DFT results

| formula | symmetry | theory | result |
|---|---|---|---|
| Rb2IBr | R-3m | r²SCAN+rVV10 | DOS effective mass md* of the conduction band 0.36 mₑ; conduction-band effective DOS at 300 K 5.5e+18 per cm³; CB1–CB2 separation 1.84 eV; hole effective mass 3.6 mₑ; mdh* 5.7 mₑ; effective density of states for holes at T = 300 K 3.4e+20 per cm³ |
| Ca2AmNbO6 | Pc | r2SCAN | E_hull 22 meV atom⁻¹; atomisation energy per atom 6.21 eV atom⁻¹; crystal density 6.37 g cm⁻³; DFT+SOC formation energy -3.230 eV atom⁻¹ |
| K4ScPu3O12 | I4/m | r²SCAN+U | total magnetic moment per atom 0.05 μB per atom |
| Ba2ZnGe2 | C2/m | r2SCAN | ⟨V_Bader⟩(Ba) 28.8 Å3; ⟨V_Bader⟩(Zn) 20.8 Å3; ⟨V_Bader⟩(Ge) 31.8 Å3 |
| Ti2S3 | C2/c, monoclinic | HSE06 | calculated band gap Eg 0.49 eV |
| Ho2Mo2C3 | C2/m | r2SCAN | elastic modulus c44 75.8 GPa; elastic modulus c55 78.2 GPa; elastic modulus c66 88.9 GPa; elastic modulus c15 -33.8 GPa; elastic modulus c25 3.1 GPa; elastic modulus c35 2.0 GPa |
| La5In4Al | P4/mmm, tetragonal | r2SCAN | intensity reflection coefficient at 450 nm 61 %; intensity reflection coefficient at 550 nm 61 %; intensity reflection coefficient at 633 nm 56 %; intensity reflection coefficient at 650 nm 57 % |
| mayenite electride (Ca6Al7O16) | - | r2SCAN | bulk modulus K 105 GPa |
| C22H26F4I2N4O2 | P-1, triclinic | r²SCAN+rVV10 | volume per atom 9.7 Å³/atom |
| Ca5InGa2 | I4/mcm, tetragonal | r2SCAN | bulk modulus K 32 GPa |
| BaSr3Ni | Pm-3m, cubic | r2SCAN | ⟨V_Bader⟩(Ba) 55.3 Å3; ⟨V_Bader⟩(Sr) 34.1 Å3; ⟨V_Bader⟩(Ni) 65.5 Å3 |
| MnNpO4 | Cmmm, orthorhombic | r²SCAN+U | abs(m_spin) on Mn (SOC) 4.01 μB; abs(m_spin) on Np (SOC) 1.15 μB; total spin moment (SOC included) 5.92 μB per formula unit |
| Ta2Ru3Rh3 | Pmmm, orthorhombic | r2SCAN | average net Bader charge per Ta atom 1.51 e; average net Bader charge per Ru atom -0.39 e; average net Bader charge per Rh atom -0.61 e |
| RbCmP4O12 | C2/c, monoclinic | r2SCAN | total moment μ_tot 7 μB per formula unit; μ0M 0.33 T |
| Na3VO4·3H2O | R3, rhombohedral | r2SCAN | electric field gradient (EFG) Vzz at sodium nuclei -0.81 ×10²¹ V/m²; electric field gradient asymmetry η at the sodium nucleus 0.14; Na quadrupolar coupling magnitude 2.04 MHz; position of the highest-frequency peak in the sodium NQR spectrum 1.02 MHz; electric field gradient (EFG) Vzz at vanadium nuclei -2.97 ×10²¹ V/m²; electric field gradient asymmetry η at the vanadium nucleus 0.00 |
| Ba2Pd6GeBi | C2/m | r2SCAN | Re εr at 633 nm wavelength 2.1; imaginary dielectric function ε2(633 nm) 18 |